When RbTl2ScF6 (space group P21/c) is calculated with r2SCAN shifted to the HSE06 gap, the long-wavelength index of refraction is 1.67, the electronic dielectric constant is 2.77, the refractive index at 589 nm is 1.69, the optical anisotropy Δn in the long-wavelength limit is 0.017, the Δn at 589 nm is 0.019 and the Abbe value is 37.
When Sr3TeO6 (space group P-1) is calculated with r2SCAN shifted to the HSE06 gap, the long-wavelength index of refraction is 1.83, the electronic dielectric constant is 3.35, the refractive index at 589 nm is 1.86, the optical anisotropy Δn in the long-wavelength limit is 0.006, the Δn at 589 nm is 0.006 and the Abbe value is 49.
When Na9LuSi4S12 (space group C2) is calculated with r2SCAN shifted to the HSE06 gap, the long-wavelength index of refraction is 2.08, the electronic dielectric constant is 4.32, the refractive index at 589 nm is 2.15, the optical anisotropy Δn in the long-wavelength limit is 0.093, the Δn at 589 nm is 0.104 and the Abbe value is 21.
When Sc2TlI6 (space group C2/m) is calculated with r2SCAN+rVV10 shifted to the HSE06 gap, the long-wavelength index of refraction is 2.37, the electronic dielectric constant is 5.63, the refractive index at 589 nm is 1.99, the optical anisotropy Δn in the long-wavelength limit is 0.376, the Δn at 589 nm is 0.745 and the photon energy at which the direct absorption coefficient reaches 1 μm⁻¹ is 1.33 eV.